Compound & Method & Extinction ratio of the wire-grid polariser at a wavelength of 193 nm [dB] & TM transmittance of the wire-grid polarizer at 193 nm [%] \\
\hline
laitakarite (Bi$_4$Se$_2$S) & Meep, on r²SCAN+D4 & 3.6 & 18 \\
A15 Zr$_3$Sn & Meep, on r²SCAN & 22.2 & 30 \\